Simulation summary

We ran r²SCAN+rVV10 on Te2 Y3 Zn1 (space group Immm, #71) and found that its elastic tensor component C11 is 105 GPa, its elastic tensor component C12 is 13.7 GPa, its elastic tensor component C13 is 65.5 GPa, its elastic tensor component C22 is 165 GPa, its elastic tensor component C23 is 17.7 GPa and its elastic tensor component C33 is 105 GPa.
When WMn2 (space group P63/mmc) is calculated with r²SCAN, the D(EF) is 0.68 per eV per atom.
When Mg1 O6 W1 Zr1 (space group P42nm, #102) is calculated with r²SCAN, the me* is 2.20 m_0.
When Cl1 Sc1 Se1 (space group P42/mmc, #131) is calculated with r²SCAN+rVV10, the computed band-gap energy is 1.45 eV.